Calculated properties

We ran r2SCAN on hexagonal PaRu3B2 [#191] (remark: the magnetic order is undecided) and found that its net magnetization is 0.10 Bohr magnetons per atom.
When hexagonal UNiP [#194] is calculated with r2SCAN, the maximum on-site magnetic moment is 2.15 μ_B, the saturation magnetization is 0.00 T, the Fermi-level spin polarization magnitude is 0.0 % and the FM stabilisation energy against the most favourable competing order is -45 meV per magnetic atom.